Computed values

Formula, Space group, System, Functional, Remark, Result
YCu₄Ga₈, C2/m, "substitutional gold impurity at the copper site (Au_Cu), on 1 of 8 sublattice sites", r2SCAN, -, density of states within about 0.4 eV of the Fermi level 0.277 states/eV per atom
Pt₂Au₂Cu₃, P-1, -, MACE-MPA-0 (machine-learned potential), without LO-TO splitting, highest zone-center phonon 203 cm⁻¹